DFT results

compound  symmetry  case  lab value  functional  remark  result
TlDySe$_{2}$  R-3m, #166  -  -  HSE06  without spin-orbit coupling  assured N$_{v}$*K* for electrons (HSE06) 6.9; assured DOS mass m$_{d}$* for electrons from HSE06 2.38 m_e; min[E$_{CB2}$(k) − E$_{CB1}$(k)] for k near the CBM (HSE06, up to 5 eV) 0.01 eV
CuAuGa$_{2}$Te$_{4}$  I-4, #82  temperature: 300  -  Boltzmann equation in PET-OMat, on a structure that the potential relaxed and DFT didn't  -  mean lattice thermal conductivity κ$_{L}$ at 300 K (BTE, machine learning potential) 1.25 W m⁻¹ K⁻¹; κ$_{L}$ along the highest-κ$_{L}$ direction (BTE, MLIP, 300 K) 1.28 W m⁻¹ K⁻¹; lattice thermal conductivity along the least conductive direction at 300 K (BTE, machine-learned potential) 1.18 W m⁻¹ K⁻¹; lattice thermal conductivity anisotropy ratio κ$_{max}$/κ$_{min}$ at 300 K (BTE, machine-learned potential) 1.09; orientation-averaged phonon thermal conductivity at 300 K excluding phonon-isotope scattering (BTE with MLIP force constants) 1.26 W m⁻¹ K⁻¹; average phonon linewidth-to-frequency ratio at 300 K from the Boltzmann transport equation with a machine-learned interatomic potential 4.52 %
SnGe  F-43m  (111) surface  -  r²SCAN  -  surface energy per unit area 1.02 J/m²
Na$_{3}$Fe$_{2}$CoAs$_{3}$  Pmmn, #59  -  -  r²SCAN  -  computed minimum vertical gap between the valence and conduction bands 0.36 eV
4H-gallium nitride  -  -  GaN (wurtzite, P63mc): refractive index 2.33 (visible range)  r2SCAN with independent particles and HSE06's gap, at long wavelengths  -  independent-particle birefringence Δn in the long-wavelength limit 0.014; n(0) (IPA) 2.23
Zn$_{2}$SiS$_{2}$  R3m, #160  temperature: 300  -  Boltzmann equation in r2SCAN  -  directionally averaged lattice contribution to the thermal conductivity at 300 K (DFT, r2SCAN) 21.4 W m⁻¹ K⁻¹; lowest directional κ$_{L}$ at 300 K (r2SCAN, phonon BTE) 18.35 W m⁻¹ K⁻¹; κ$_{L}$,max/κ$_{L}$,min at 300 K (r2SCAN, BTE) 1.25; mean relative phonon linewidth at 300 K (BTE, r2SCAN) 1.50 %; relative coherence contribution to the lattice thermal conductivity at 300 K (BTE, r2SCAN) 1.07 %
Ba$_{5}$AuV$_{3}$O$_{12}$  P6$_{3}$/m, #176  -  -  r2SCAN+U  -  mean atomic volume 18.2 A^3/atom
TaOsZnAl  F-43m  -  -  HSE06  -  computed minimum vertical gap between the valence and conduction bands 0.89 eV; ρ$_{calc}$ 12.93 g cm⁻³; formation energy with respect to competing phases 131 meV per atom
Rb2HfO3  Cmc21  -  -  r²SCAN  -  ρ$_{calc}$ 4.77 g cm⁻³; formation energy with respect to competing phases 87 meV per atom; cohesive energy per atom 5.34 eV/atom
In$_{2}$AlS$_{4}$  Fd-3m, #227  spin-orbit: if heavy  -  anisotropic Eliashberg theory in r2SCAN  -  anisotropic Eliashberg Tc with the r2SCAN functional (incl. SOC correction, if any) 0.3 K
oxygen difluoride  Aea2, #41  -  -  r2SCAN+rVV10  -  ρ$_{calc}$ 2.16 g cm⁻³; formation energy with respect to competing phases 91 meV per atom; cohesive energy per atom 1.52 eV/atom
Hf$_{2}$CO$_{2}$  P-3m1, #164  -  -  r²SCAN  -  bulk modulus B$_{0}$ 243 GPa
MgGa$_{4}$Al$_{3}$  P4/mmm, #123  -  -  r²SCAN  -  computed energy gap 0.00 eV
AuTi3N  Pm-3m, #221  -  -  PBEsol  -  mean atomic volume 13.7 A^3/atom
WO3  P6  (11-20) surface  -  r2SCAN+U  -  surface energy per unit area 0.57 J/m²
PaTcGe  P4/nmm  -  -  r2SCAN, from the Fermi surface  -  mean intraband plasma frequency 2.85 eV
Sr$_{2}$La$_{2}$Ge$_{2}$O$_{9}$  P2$_{1}$/c, #14  (11-1) face  -  r²SCAN  -  E$_{vac}$ − E$_{VBM}$ 5.34 eV
CaInO$_{2}$  R-3m, #166  -  -  r²SCAN  -  magnetic moment per atom 0.00 μB/atom
HfVCo  Imma, #74  -  -  a learned potential, quasi-harmonic to first order, on a structure that the potential relaxed and DFT didn't  -  thermal expansion coefficient along the c axis at 300 K from a machine-learned potential 9.1 ppm/K
HfI$_{2}$  P6$_{3}$/mmc, #194  -  -  r2SCAN+D4  -  shear modulus G 19 GPa; Young's modulus 47 GPa
ScSiO2N  C2/m  temperature: 300, grain: 20  -  Boltzmann equation in PET-MAD, on a structure that the potential relaxed and DFT didn't  -  proportion of lattice thermal conductivity due to interband phonon tunnelling at 300 K (Boltzmann transport, machine-learned interatomic potential) 1.67 %; fractional four-phonon scattering rate Γ$_{4}$/Γ$_{tot}$ of heat-carrying phonons at 300 K from the Boltzmann transport equation (BTE) using an ML interatomic potential 4.6 %; phonon MFP at 50% of cumulative κ$_{L}$ at 300 K from the Boltzmann transport equation with an MLIP 31.8 nm; aa component of the lattice thermal conductivity tensor at 300 K (phonon Boltzmann equation, ML interatomic potential) 9.33 W m⁻¹ K⁻¹; lattice contribution to the thermal conductivity along b at 300 K (Boltzmann transport, ML interatomic potential) 27.44 W m⁻¹ K⁻¹; κ$_{L}$,c(300 K) from MLIP + phonon BTE 19.97 W m⁻¹ K⁻¹
BeGaAlO$_{4}$  Pnma, #62  -  -  r²SCAN  -  computed energy gap 5.45 eV
RbAu$_{2}$PO$_{4}$  I-42d, #122  -  -  r²SCAN  -  computed energy gap 3.61 eV
TaRe2Al  Fm-3m  spin-orbit: if heavy  -  the bands' velocities (r2SCAN, with PBEsol's spin-orbit correction)  -  plasma frequency (r2SCAN, with any SOC correction) 5.71 eV
MgSiXe$_{4}$F$_{14}$  I4, #79  -  -  r2SCAN+rVV10  -  ρ$_{calc}$ 4.03 g cm⁻³; formation energy with respect to competing phases 55 meV per atom; cohesive energy per atom 2.78 eV/atom
Mg$_{3}$Ni$_{20}$B$_{6}$  Fm-3m, #225  (110) face, non-spin-polarized  -  r²SCAN  -  surface energy per unit area 2.39 J/m²
TiTaC$_{2}$  P4$_{2}$/mmc, #131  -  -  r²SCAN  -  square root of the Fermi-surface average of v_F² 7.10 10⁵ m/s; unscreened plasma frequency along a 6.31 eV; intraband plasma frequency for b-axis polarisation 6.31 eV; ω$_{p}$,c 4.94 eV
NiPdS$_{3}$  P2$_{1}$/m, #11  -  -  HSE06  -  computed minimum vertical gap between the valence and conduction bands 1.54 eV
PbBiCrTiO$_{6}$  R3, #146  -  -  r2SCAN+U  -  heat of formation -2.17 eV/atom
Ni$_{3}$GaTe$_{2}$  P6$_{3}$/mmc, #194  -  -  r2SCAN+rVV10  -  heat of formation -0.31 eV/atom
ZrCoGe  Pnma, #62  (201) face  -  r²SCAN  -  vacuum work function 3.85 eV
ScRu$_{4}$Ge$_{4}$  I4/mmm, #139  -  -  r²SCAN  -  mean atomic volume 15.5 A^3/atom